DFT results

crystal  symmetry  case  theory  quadrupole coupling eQVzz/h of ⁷³Ge [MHz]  net spin on the atom (in its Voronoi cell) [electrons]
rutile GeO$_2$  P4$_2$/mnm, no. 136  substitutional palladium on the germanium site ($\mathrm{Pd_{Ge}}$), charge -1, spin 1/2, about C2h symmetry, nucleus: Ge with 6 O at 1.86 to 1.92 Å, 3.43 Å from the atom with the most spin, mean of 2 alike  DD-PBE0 on HSE06 geometries  12.2  0.001